C1 N4 Nb2 Ti3 in Cm, v_Nb⁰ (next to 2 C and 4 N), 30-atom host supercell by r2SCAN → near-Fermi-level density of states (DOS, window half-width ≈ 0.4 eV) 0.311 states/eV per atom
ordered TiGe0.25Si1.75 in C2, O_i⁰, 24-atom host supercell by r2SCAN → near-Fermi-level density of states (DOS, window half-width ≈ 0.4 eV) 0.337 states/eV per atom
NbNiSi in F-43m, neutral Nb-on-Ni antisite, 24-atom cell by PW91 (remark: doubtful) → near-Fermi-level density of states (DOS, window half-width ≈ 0.4 eV) 0.549 states/eV per atom
In1 Se2 Ta1 in P-6m2 by PBEsol → near-Fermi-level density of states (DOS, window half-width ≈ 0.4 eV) 0.417 states/eV per atom
Pt2Mo-type VNi2 in Immm, under -0.5% of biaxial strain in the (100) plane by LDA → near-Fermi-level density of states (DOS, window half-width ≈ 0.4 eV) 0.859 states/eV per atom
NbMoS4 in Pmn21 by PBEsol → near-Fermi-level density of states (DOS, window half-width ≈ 0.4 eV) 0.593 states/eV per atom
Si2CGe in R3m, Sb substituting for Si (3-fold site), 25% Sb by TPSS → near-Fermi-level density of states (DOS, window half-width ≈ 0.4 eV) 0.243 states/eV per atom
Mo4 Sc1 Ta1 in F-43m, W_Mo, 25% W doping by PBE → near-Fermi-level density of states (DOS, window half-width ≈ 0.4 eV) 0.545 states/eV per atom
ordered Zr0.2Ti0.8N in C2/m, v_N⁰ (next to 6 Ti), 30-atom host supercell by PBEsol → near-Fermi-level density of states (DOS, window half-width ≈ 0.4 eV) 0.417 states/eV per atom
Pt4S3Se3Te2 in Pm, neutral Se vacancy (site 2 of 3), 24-atom cell by PBE+D3(BJ) → near-Fermi-level density of states (DOS, window half-width ≈ 0.4 eV) 0.317 states/eV per atom
W3Mo in R-3m, Cr substituting for Mo, under +1% of biaxial strain in the (0001) plane ({111} on the underlying cubic axes), 20% Cr by optB86b-vdW → near-Fermi-level density of states (DOS, window half-width ≈ 0.4 eV) 0.562 states/eV per atom
tantalum carbide in P63/mmc by PBE → near-Fermi-level density of states (DOS, window half-width ≈ 0.4 eV) 0.382 states/eV per atom
O5 Ti1 W1 in Pmn21, F_O (next to 1 Ti and 1 W), 10% F doping by PBEsol → near-Fermi-level density of states (DOS, window half-width ≈ 0.4 eV) 0.228 states/eV per atom
HfNi3 in P63/mmc, Sb substituting for Hf, 1 in 6 by r2SCAN → near-Fermi-level density of states (DOS, window half-width ≈ 0.4 eV) 0.487 states/eV per atom
LiRh2Si2 in P4/mbm by r²SCAN+SOC → near-Fermi-level density of states (DOS, window half-width ≈ 0.4 eV) 0.235 states/eV per atom
PtPdNi2SiGe3 in Pm by LDA → near-Fermi-level density of states (DOS, window half-width ≈ 0.4 eV) 0.285 states/eV per atom
ordered In0.5Ga0.5As0.5Sb0.5 in R3m by PBE → near-Fermi-level density of states (DOS, window half-width ≈ 0.4 eV) 0.099 states/eV per atom
TiVSi2 in Pmmm, W substituting for V, 25% W by LDA → near-Fermi-level density of states (DOS, window half-width ≈ 0.4 eV) 0.646 states/eV per atom
Ge1 Si4 Sn1 in Cm by PBE → near-Fermi-level density of states (DOS, window half-width ≈ 0.4 eV) 0.041 states/eV per atom
C4 Ta5 Ti3 in P3m1 by revPBE → near-Fermi-level density of states (DOS, window half-width ≈ 0.4 eV) 0.618 states/eV per atom
Mo1 Se4 Zr1 in P-6m2, P_Se (next to 3 Zr), on 1 of 16 sublattice sites by rVV10 → near-Fermi-level density of states (DOS, window half-width ≈ 0.4 eV) 0.242 states/eV per atom
beta-tin silicon, O_i⁰, 32-atom host supercell by PBEsol (remark: doubtful: the k-mesh, or the interpolation on it, may be too coarse) → near-Fermi-level density of states (DOS, window half-width ≈ 0.4 eV) 0.371 states/eV per atom
ordered Zr0.25Ti0.75N in Pm-3m by LAK → near-Fermi-level density of states (DOS, window half-width ≈ 0.4 eV) 0.419 states/eV per atom
ordered In0.75Ga0.25As0.5Sb0.5 in Pm by PBEsol → near-Fermi-level density of states (DOS, window half-width ≈ 0.4 eV) 0.097 states/eV per atom
ReS2TaTe2 in Imm2, orthorhombic, neutral sulfur-on-rhenium antisite defect, 24-atom cell by r2SCAN → near-Fermi-level density of states (DOS, window half-width ≈ 0.4 eV) 0.357 states/eV per atom
Mo1 S4 Zr1 in P-6m2, biaxially strained by -1.6% in the (0001) plane by PBE+D3(BJ) → near-Fermi-level density of states (DOS, window half-width ≈ 0.4 eV) 0.185 states/eV per atom
ordered NiSi0.75Ge0.25 in Pm, Zn_Si (next to 2 Ge and 6 Ni), 8.33% Zn doping by PBEsol → near-Fermi-level density of states (DOS, window half-width ≈ 0.4 eV) 0.275 states/eV per atom
Hf1 N3 Zr2 in P-3m1 by PBE → near-Fermi-level density of states (DOS, window half-width ≈ 0.4 eV) 0.319 states/eV per atom
Pd2 Zn1 in Pnma by PBEsol → near-Fermi-level density of states (DOS, window half-width ≈ 0.4 eV) 0.340 states/eV per atom
potassium copper fluoride in Pm-3m, Au_Cu, 25% Au doping by revPBE+D3(BJ) → near-Fermi-level density of states (DOS, window half-width ≈ 0.4 eV) 0.299 states/eV per atom
Hf5 N6 Zr1 in C2/m by r2SCAN → near-Fermi-level density of states (DOS, window half-width ≈ 0.4 eV) 0.306 states/eV per atom
WN in P63mc, (10-10) surface, 10.0 Å film by r²SCAN+rVV10 → near-Fermi-level density of states (DOS, window half-width ≈ 0.4 eV) 0.565 states/eV per atom